With r²SCAN, we obtain for 4H-SiC (P63mc) with Be on 6.25% of the C sites (3.0×10²¹ cm⁻³) (periodic array of neutral dopants, site beside 4 Si (quasi-cubic), at the undoped r2SCAN lattice, site symmetry 3m, no spin-orbit coupling) (remark: not checked against measurements; another form is close in energy, and other methods may prefer it) a magnetisation projected onto the Be atom of 0.06 μB and a magnetic moment μ_NN on the neighbors of Be of 0.06 μB.